Within HSE06 (partly with r2SCAN force constants) + Boltzmann transport (3- and 4-phonon scattering), CdTe (remark: well above measurements, though those samples conduct poorly) is found to have an isotopically pure lattice thermal conductivity at 300 K of 6.75 W/mK. Within PBE0-D3(BJ)//ωB97X-D3(BJ), the removal of one fluorine atom from an isolated HfF2(OH) molecule to leave HfF(OH) (remark: not checked against measurements) is found to have a bond cleavage energy at 0 K of 6.67 eV. Within r2SCAN meta-GGA, a Ga atom (bonded to 5 O; 2.14 Å from the defect) at an O vacancy (charge +2; the missing O was bonded to 3 Ga; nearest metals Ga at 1.7 Å, Ga at 2.1 Å, Ga at 2.7 Å, Ga at 2.7 Å and In at 3.3 Å) in amorphous InGaZnO4 (cooled at 3 K/ps) (remark: not checked against measurements; a learned potential made the glass; includes a lasting rearrangement of the glass; without the cell's charged background, about 0.2 eV higher per unit of positive charge; with the core hole its sign may differ) is found to have an initial-state Ga 1s core-level shift (CLS) from the mean Ga binding energy in the defect-free film of 0.11 eV and an initial-state Ga 1s core-level shift (CLS) from the same atom's binding energy in the pristine structure of 0.02 eV. the TiNBr2* + H* → TiNBr* + HBr* step on the (100) surface of TiN with mixed N/Ti termination was studied in RPBE//rev-vdW-DF2 (remark: freeing the products takes more than this barrier; only an estimate, as no saddle converged; a reactant or product has no intact minimum), where its energy barrier measured from the isolated adsorbed reactants equals 2.21 eV. Within RPBE//rev-vdW-DF2, the reaction 2 Ru(chd)(CO)3(g) + 6 SiH3Cl(g) → Ru2Si3(s) + 2 chd(g) + 3 SiCl2(g) + 6 CO(g) + 9 H2(g) (chd: 1,3-cyclohexadiene) (remark: this method missed its lab check, putting depositions too far uphill) is found to have a reaction energy from total electronic energies of 5.71 eV, a Gibbs free energy change at 200 °C for gaseous reactants and products each at 1 bar of -2.54 eV, a Gibbs free energy change at 300 °C for gaseous reactants and products each at 1 bar of -4.08 eV and a Gibbs free energy change at 400 °C for gaseous reactants and products each at 1 bar of -5.62 eV. the reaction Ta((CH3)3CN)(N(CH3)2)3(NH2)* → Ta((CH3)3CN)(N(CH3)2)2(NH2)* + N(CH3)2* on N-terminated ε-TaN(10-11) was studied in r2SCAN+rVV10//rev-vdW-DF2 (remark: this method puts whole depositions too far uphill), where its ΔrE for separately adsorbed species equals -1.67 eV. Within rev-vdW-DF2, the reaction Ru(cymene)(chd)(g) + 16 HCOOH(g) → Ru(s) + 32 CO(g) + 27 H2(g) (chd: 1,3-cyclohexadiene, cymene: p-cymene) (remark: this method missed its lab check, putting depositions too far uphill) is found to have a reaction energy from total electronic energies of 40.69 eV, a Gibbs free energy change at 200 °C for gaseous reactants and products each at 1 bar of 5.71 eV, a Gibbs free energy change at 300 °C for gaseous reactants and products each at 1 bar of -0.11 eV and a Gibbs free energy change at 400 °C for gaseous reactants and products each at 1 bar of -5.97 eV. near-interface Si dangling bond (back bonds: 2 N, 1 O) in Si4O5N2 on Si(001) (1.9 Å into the amorphous Si4O5N2 from interface 1, total charge 0, reaction: Si• + HCl → Si-Cl + H) was studied in HISS (remark: one path at one site in one model; an end point may not be fully relaxed; not checked against measurements), where its ΔE‡ (forward) equals 0.97 eV, its activation energy of the reverse reaction equals 0.72 eV and its reaction energy equals 0.25 eV. an isolated system of one neutral manganese atom and one neutral strontium atom (lowest electronic state found, relative to the separate atoms) was studied in scalar-relativistic Hartree-Fock (remark: not checked against measurements), where its E_int at R = 0.25 Å equals 9815.3 eV, its E_int at R = 0.3 Å equals 6511.8 eV, its E_int at R = 0.35 Å equals 4355.4 eV, its E_int at R = 0.4 Å equals 2994.0 eV, its E_int at R = 0.45 Å equals 2144.2 eV and its E_int at R = 0.5 Å equals 1582.0 eV. Within HSE06-D3(BJ)//r2SCAN+rVV10, the reaction Si2H6(g) → SiH3* + SiH3* (dissociative adsorption; SiH3 goes to the Si atom and SiH3 to the Ge atom) at the two atoms of one dimer (bare Si and bare Ge) on otherwise H-terminated Si(001)-(2×1) (2.36 nm² cell) (remark: not checked against measurements) is found to have a ΔE_ads before reaction (negative if bound) of -0.70 eV and an E_rxn (product vs. separated reactants) of -2.60 eV. Within r2SCAN+rVV10, WF6 adsorbed on a bare GaAs(110) slab (coverage 0.74 per nm², intact) is found to have a Bader charge on the adsorbate (net, positive for electron loss) of -0.54 e and an adsorption-induced vacuum level shift of 0.45 eV. Within ωB97M-V/SMD//B3LYP-D4, the aqueous cleavage of the Si-O bond of Si(OH)3-OGe(OH)3 (a cluster model of SiGe's oxide) by water (3 further explicit waters, in pure water, associative path) (remark: this method missed its lab check; in ωB97M-V/SMD it lies below a neighboring minimum, so is no barrier from that side) is found to have a G_rel of the 1st TS (forming Si–O bond, 25 °C, zero at separated reactants) of 48.5 kJ/mol, a G_rel of the 3rd TS (H transfer, T = 25 °C, zero at separated reactants) of 65.7 kJ/mol and a Gibbs free energy change at 25 °C on going from the separated reactants to transition state 4 (breaking of the Si-O bond) of 57.7 kJ/mol. the gas-phase reaction Sn(NHMe)4 → Sn(NHMe)3 + NHMe was studied in CCSD(T)//PBE0-D3(BJ) (remark: not checked against measurements), where its bond-breaking enthalpy at 298 K equals 273.9 kJ/mol. cerium-doped HfO2 in the polar Pca2_1 phase, Ce on 6.25% of cation sites ((001) film at -3% biaxial strain, one quasi-random Hf30Ce2O64 cell) was studied in r2SCAN+rVV10 (remark: not checked against measurements), where its calculated energy gap (counting any defect levels) equals 2.51 eV. Within rev-vdW-DF2, the dissociation of adsorbed SiHF into adsorbed SiF and H on Ir(111) (remark: not checked against measurements) is found to have a ΔrE for separately adsorbed species of -0.87 eV. Within ωB97M-V//ωB97X-D3(BJ), the gas-phase ion-pair formation e⁻ + Si(SiH3)Cl2 → Si(SiH3)Cl⁺ + Cl⁻ + e⁻ (remark: not checked against measurements) is found to have a thermodynamic threshold energy at 0 K of 8.02 eV. The etch step (*Si)3SiF + F(g) → (*Si)2SiF2 + *Si• (F• breaking the Si-Si back bond) on mono-H-terminated Si(111), one H per top-layer Si (1.15 nm² cell) was studied in HSE06-D3(BJ)//r2SCAN+rVV10 (remark: this method missed its lab check on barriers; a barrierless path may exist; its electronic state is in doubt; semilocal DFT tends to lower or remove radicals' barriers; the etchant has already bound at the start; the saddle may be that of another motion), where its activation energy from the initial state equals 0.67 eV and its ETS − E_separated reactants equals -2.19 eV. A silicon-on-aluminum substitution in AlSb (charge +1, no free-carrier scattering, 1e20 defects/cm³) was studied in HSE06 (partly with r2SCAN force constants) + T-matrix and Boltzmann transport (remark: the same calculation in r2SCAN missed its lab check on dopants that give free carriers; the defect's scattering is probably a little low), where its lattice thermal conductivity κL at 200 K equals 75.4 W/mK, its lattice thermal conductivity κL at 400 K equals 38.2 W/mK and its lattice thermal conductivity κL at 600 K equals 24.4 W/mK. Within RPBE//r2SCAN+rVV10, the reaction O-H* + WF6 → O-WF5* + HF (first ligand exchange) on α-cristobalite SiO2(101) with 4.9 single silanols per nm² (1.63 nm² cell) (remark: r2SCAN+rVV10 missed its lab check on barriers) is found to have an energy barrier measured from the adsorbed state of 1.29 eV, an ETS − E(separated reactants) of 1.50 eV, a reverse activation barrier measured from the adsorbed final state of 0.87 eV and an energetic span δE, max(Ej − Ei) with state j after state i, desorption included of 1.50 eV. the perovskite modification of SrTiO3 ((110) film at +2% biaxial strain, space group Cc) was studied in DFT-LDA (remark: not checked against measurements; its symmetry isn't settled), where its elastic strain energy relative to the stress-free state equals 46.1 meV per formula unit and its mean biaxial stress (negative if compressive) equals 6.2 GPa. Within optB88-vdW//rev-vdW-DF2, the Langmuir–Hinshelwood step NH3* + F* → NH2* + HF* on the (321) surface of Mo precovered with 7.2 F per nm² (1.11 nm² cell) (remark: the same calculation in rev-vdW-DF2 missed its lab check on clean surfaces' barriers; an adsorbed state may be short-lived) is found to have a reverse activation energy relative to the separately adsorbed products of 0.39 eV. The reaction Hf(NMe2)4 → C8H23HfN4* + H* (by C-H scission; Hf(NMe2)4 = tetrakis(dimethylamido)hafnium) at a full inhibitor layer of butanethiol (bound by BuSH → C4H9S* + H*; 5.1 per nm²) on bare (001) face of TiSi2 in the C54 structure (Strukturbericht notation) (1.57 nm² cell, gas at 10 Pa) was studied in transition-state theory on rev-vdW-DF2//r2SCAN+rVV10 (remark: not checked against measurements; a higher saddle may lie on the way; a product has no bond to the surface, and might desorb; an unconfirmed saddle; the slab has a lower form; with estimated vibrations), where its log10(k_rev/s⁻¹) at 250 °C equals -2.4. Within scalar-relativistic CCSD(T), an isolated system of one neutral arsenic atom and one neutral gold atom (lowest electronic state found, head-on collision, by centre-of-mass energy) (remark: not checked against measurements) is found to have a minimum interatomic separation R_min in a collision at 1000 eV of 0.685 Å and a minimum interatomic separation R_min in a collision at 3000 eV of 0.505 Å. Within transition-state theory on optB88-vdW//r2SCAN+rVV10, tetrakis(dimethylamido)hafnium adsorbed on a full inhibitor layer of (dimethylamino)trimethylsilane (bound by SiMe3(NMe2) → SiC5H14N* + ½ H2; 1.8 per nm²) on clean Pt(111) (1.67 nm² cell) (remark: not checked against measurements; with estimated vibrations) is found to have an Arrhenius activation energy of molecular desorption at 250 °C of 0.84 eV, a log10[k_des,mol (s⁻¹)] at 150 °C of 9.1, a log10[k_des,mol (s⁻¹)] at 250 °C of 11.1 and a log10[k_des,mol (s⁻¹)] at 350 °C of 12.3. Within rev-vdW-DF2, CH2CNHCH(ads) on Rh(111) is found to have a Bader charge on the adsorbate (net) of -0.17 e, a ΔΦ (after minus before adsorption) at one adsorbate per 1.01 nm² of -1.11 eV and a highest harmonic wavenumber of the adsorbate of 3349 cm⁻¹. the Co(CO)⁻ + CO⁺ ion-pair channel of gas-phase Co(CO)2 under electron impact was studied in ωB97M-V//ωB97X-D3(BJ) (remark: not checked against measurements; the double hybrid and the other functionals disagree; spin-contaminated), where its thermodynamic threshold energy at 0 K equals 15.19 eV. the gas-phase reaction AsOCl3⁻ → AsOCl2 + Cl⁻ was studied in ωB97M-V//ωB97X-D3(BJ) (remark: not checked against measurements), where its dissociation energy D_0 equals 2.06 eV. Within r2SCAN meta-GGA, a Zn atom (with a share of the trapped electrons; neighbours O at 1.97, 2.01 and 2.03 Å; nearest metal In at 2.56 Å; 4.76 Å from the defect) at interstitial H (charge -1; as a hydroxyl; nearest metals In at 2.2 Å, Zn at 2.4 Å, Zn at 2.5 Å, In at 2.5 Å and In at 2.9 Å) in amorphous In-Ga-Zn oxide (In:Ga:Zn = 5:1:6) (remark: such values missed their lab check; a learned potential made the glass; metals trap two of the electrons, and in HSE06 such forms are almost never as stable as charge +1; includes a lasting rearrangement of the glass) is found to have a QCC C_Q for Zn-67 of 16.2 MHz and a η (EFG) of 0.67. Within optB88-vdW//rev-vdW-DF2, the elementary step CH3NC* + O* → CH2NC* + OH* on Ni(111) (remark: not checked against measurements) is found to have a ΔrE for separately adsorbed species of 0.63 eV. Within r2SCAN+rVV10, the reaction [CHO2]* + MoCl5 → Cl* + [CHO2]MoCl4 at a full inhibitor layer of HCOOH (bound by HCOOH + NH2* → CHO2* + NH3; 4.3 per nm²) on NH2/NH-terminated amorphous Si3N4 (4.3 NH2/nm², 4.3 NH/nm²) (1.16 nm² cell) (remark: not checked against measurements; its edge-sharing tetrahedra may be unusually reactive; one patch of a glass that a learned potential made; the slab has a lower form) is found to have an energy of the transition state with respect to the separated reactants of 1.15 eV, a reaction barrier from the adsorbed state of 2.24 eV, a ΔEr for forming the adsorbed products from the non-interacting reactants of -0.75 eV and a reaction energy from the separated reactants to the separated products of 0.35 eV. An O atom (of a hydroxyl; neighbours Ga at 1.90 Å (which has 4 O), Zn at 2.10 Å (5 O); H at 0.977 Å; 0.98 Å from the defect) at interstitial H (charge -1; as a hydroxyl; nearest metals Ga at 2.3 Å, In at 2.4 Å, In at 2.6 Å, Zn at 2.7 Å and In at 2.7 Å) in amorphous In-Ga-Zn-O (In:Ga:Zn = 4:1:1) was studied in HSE06 ΔSCF on r2SCAN geometries (remark: a learned potential made the glass; metals trap two of the electrons, and in HSE06 such forms are almost never as stable as charge +1; without the cell's charged background, about 0.2 eV higher per unit of positive charge), where its O 1s BE shift vs. mean O BE of the defect-free film equals 1.35 eV. a freestanding (001)-oriented brookite (Pbca) TiO2 film 6 cation layers thick (indexed on a 9.2 × 5.4 × 5.1 Å cell, with 2 × (O replaced by 2 F) on each face per 50 Å² cell) was studied in r2SCAN+rVV10 (remark: not checked against measurements), where its cation interlayer distance d_1,2, counted from the higher-vacuum-level face equals 2.578 Å, its cation interlayer distance d_2,3, counted from the higher-vacuum-level face equals 2.557 Å, its cation interlayer distance d_3,4, counted from the higher-vacuum-level face equals 2.554 Å, its cation interlayer distance d_4,5, counted from the higher-vacuum-level face equals 2.558 Å and its cation interlayer distance d_5,6, counted from the higher-vacuum-level face equals 2.573 Å.